Calculated properties

According to PBE with harmonic transition-state theory and trapping, H in Y-doped Al (2000 ppm Y, 150 °C) has a log₁₀ of the apparent diffusion constant in m²·s⁻¹ of -9.378.